C2H2BrN3Zn [P2_1/c, No. 14], negative charge carriers (e⁻)
functional: r²SCAN+SOC
(S²σ/τ)_max at T = 900 K: 11 ×10¹⁰ W/(m K² s)

CrNi14Pt [P4/mmm]
functional: r²SCAN+SOC
orbital magnetic moment of chromium with spins along c: -0.010 μB
orbital moment per Cr atom (M ∥ a): -0.012 μB

BaMn2Ge2 [I4/mmm, No. 139]
functional: r²SCAN+SOC
magnetocrystalline anisotropy constant: 0.36 MJ/m³
magnetic anisotropy energy (MAE): 0.12 meV per magnetic atom

dipotassium terephthalate [P2_1/c, No. 14], p-type transport
functional: r²SCAN+SOC
remark: The holes are so heavy that they may hop rather than move in bands, which the calculation assumes
(S²σ/τ)_max at T = 300 K: 7.5 ×10¹⁰ W/(m K² s)
(S²σ/τ)_max at T = 600 K: 8.3 ×10¹⁰ W/(m K² s)
(S²σ/τ)_max at T = 900 K: 8.4 ×10¹⁰ W/(m K² s)

Sc2CoNi3 [R-3m]
functional: r²SCAN+SOC
orbital magnetic moment of scandium with spins along c: -0.009 μB

kyanite (Al2SiO5) [P-1, No. 2], Al-site vanadium, Wyckoff 2i, at 0.45 0.7 0.7 in direct coordinates
functional: r²SCAN with HSE06 band edges
photoluminescence linewidth at 300 K for recombination of a conduction-band electron with the defect in charge state +1: 0.79 eV

cubic InSb(110) with a cubic Cu3TaSe4(110) overlayer
functional: r²SCAN+rVV10
work of separation: 0.45 J m⁻²

Ba4AuBiI2 [P2/m]
functional: r²SCAN+rVV10
convex hull distance ΔE_hull: 48 meV per atom
cohesive energy: 3.62 eV atom⁻¹
total density of states (TDOS) at E_F: 0.37 per eV per atom
bare Sommerfeld coefficient: 7.04 mJ/(mol K²)
ρ: 5.76 g/cm³
formation energy with SOC: -1.340 eV atom⁻¹

Lu2Co7 [R-3m]
functional: r2SCAN
convex hull distance ΔE_hull: 14 meV per atom
total density of states (TDOS) at E_F: 0.77 per eV per atom
bare Sommerfeld coefficient: 16.38 mJ/(mol K²)

Ti2RhPd [P4/mmm, No. 123]
functional: r2SCAN
spin-wave velocity v_sw (maximum): 18 km s⁻¹

karrooite (MgTi2O5) [Cmcm], interstitial O, in the growth that favours it most
functional: r²SCAN with HSE06 band edges
remark: further charges may be stable
formation energy at the VBM for charge state +3: -0.60 eV
formation energy at the VBM for charge state +2: -0.04 eV
formation energy at the VBM for charge state +1: 0.79 eV

YMnIr [Imma, No. 74], 193Ir Mössbauer effect
functional: r2SCAN
Mössbauer quadrupole splitting of iridium: -3.60 mm/s
V_zz(Ir): -23.2 ×10²¹ V/m²
asymmetry parameter η of the Ir EFG tensor: 0.19

CaY2In2 [P4/mbm]
functional: r2SCAN
V_zz(In): -9.06 ×10²¹ V/m²
asymmetry parameter η of the In EFG tensor: 0.59
magnitude of the In quadrupole coupling constant: 169 MHz
highest nuclear quadrupole resonance frequency of indium: 27.4 MHz

Co2NiRh [I-4m2, No. 119]
functional: r²SCAN+SOC
orbital magnetic moment of rhodium with spins along c: 0.061 μB
orbital moment per Rh atom (M ∥ a): 0.065 μB

Pb3Zn3WO6(PO4)2 [P321]
functional: r2SCAN
rms atomic displacement of lead per Cartesian direction at 0 K: 0.039 Å
rms atomic displacement of zinc per Cartesian direction at 0 K: 0.043 Å
rms atomic displacement of tungsten per Cartesian direction at 0 K: 0.031 Å
rms atomic displacement of phosphorus per Cartesian direction at 0 K: 0.043 Å
rms atomic displacement of oxygen per Cartesian direction at 0 K: 0.064 Å

AuAsO4 [C2/c, No. 15]
functional: r2SCAN
polaron effective mass m*_p (electron): 6.7 m0
hole polaron effective mass: 4.6 m0

tetragonal BaMoO4(001) with a tetragonal BaTiO3(100) overlayer
functional: r²SCAN+rVV10
interfacial dipole energy: 0.71 eV

MgRu2O6 [P321]
functional: r2SCAN
rms atomic displacement of magnesium per Cartesian direction at 0 K: 0.047 Å
rms atomic displacement of ruthenium per Cartesian direction at 0 K: 0.029 Å
rms atomic displacement of oxygen per Cartesian direction at 0 K: 0.051 Å

La3CoPt [P21/c]
functional: r2SCAN
V_zz(Pt): -24.8 ×10²¹ V/m²
asymmetry parameter η of the Pt EFG tensor: 0.94

Na2Hg(CO3)2 [R-3, No. 148]
functional: r2SCAN
magnitude of the Hg quadrupole coupling constant: 66.5 MHz
highest nuclear quadrupole resonance frequency of mercury: 33.3 MHz
V_zz(C): 3.38 ×10²¹ V/m²

Zr3Rh2IrZn3 [P-62m, No. 189]
functional: r2SCAN
universal elastic anisotropy index: 2.1

TiSi2O6 [C2/c], Nb on Ti's site, in the growth that favours it most
functional: r²SCAN with HSE06 band edges
formation energy at the VBM for charge state +1: -3.48 eV
formation energy at the VBM for charge state 0: 0.91 eV

Ni3Pt [P4/mmm]
functional: r²SCAN+SOC
orbital magnetic moment of platinum with spins along c: 0.072 μB

Ba2CaPd3O6 [Fmmm], Ba on Ca's site, in the growth that favours it most
functional: r²SCAN with HSE06 band edges
remark: further charges may be stable
defect formation enthalpy with the Fermi energy at midgap: 0.61 eV